Relaxed structures from a DFT study of the gas-phase ligand exchange InF3 + Si(CH3)3(N(CH3)2) → In(N(CH3)2)F2 + SiF(CH3)3

They can include metastable forms and fragments. Learned potentials proposed many of the starting structures.

The reactants' complex (5 C, 3 F, 15 H, 1 In, 1 N and 1 Si atoms, singlet), relaxed in ωB97X-D3(BJ):
26
pbc="F F F"
In -1.748 -0.335 -1.778
F -0.566 -0.373 -3.339
F -3.203 0.975 -1.88
F -2.196 -2.063 -0.964
C 0.23 1.729 -1.026
H 0.904 1.26 -1.756
H 0.811 2.374 -0.348
H -0.489 2.355 -1.576
N -0.496 0.684 -0.262
C -1.405 1.32 0.721
H -2.086 2.007 0.201
H -2.009 0.553 1.223
H -0.831 1.879 1.479
Si 0.632 -0.54 0.476
C -0.334 -1.516 1.723
H 0.289 -2.361 2.059
H -0.605 -0.928 2.613
H -1.244 -1.937 1.266
C 1.229 -1.618 -0.914
H 2.064 -2.237 -0.549
H 0.434 -2.303 -1.25
H 1.58 -1.051 -1.787
C 2.032 0.395 1.28
H 1.669 1.153 1.992
H 2.654 -0.315 1.848
H 2.683 0.891 0.546
